Simulation summary

| Compound | Space group | Case | Theory | Remark | Formation energy [eV per atom] | experiment |
|---|---|---|---|---|---|---|
| WCrO6 | P4cc | - | DFT-r2SCAN | doubtful: it includes the strain energy of another functional's geometry | -1.8 | - |
| IrPdSi2 | Pmn2_1 | - | DFT-r2SCAN | doubtful: it includes the strain energy of another functional's geometry | -0.7 | - |
| ordered Hf0.125Zr0.875N | C2/m | - | DFT-PBEsol | doubtful: it includes the strain energy of another functional's geometry | -2.0 | - |
| Al5GaSe6 | - | sheet | DFT-PBEsol | - | -0.6 | - |
| InBiSb2Se2Te4 | Pm | - | PET-MAD-S 1.6+D3(BJ) (machine-learned potential) | - | -0.3 | - |
| ordered W0.5Mo0.5Se2 | Pmmn | sheet, number of layers: 1 | WC | doubtful: it includes the strain energy of another functional's geometry | -0.6 | - |
| titanium(IV) oxide | P3_221 | - | DFT (LDA) | doubtful: it includes the strain energy of another functional's geometry | -3.2 | TiO2 (phase not stated): formation enthalpy -3.264 eV/atom (298 K) |
| Na4SeSO8 | F222 | - | DFT-PBE | - | -1.5 | - |